Simulation summary

At the PBEsol level, a neutral Cd-site vacancy (V_Cd) (next to 1 S and 3 Te) in CdZn3STe3 (Pm) (32 atoms per supercell) shows a calculated widest gap near the Fermi level of 0.855 eV and a calculated gap between filled and empty levels of 0.000 eV.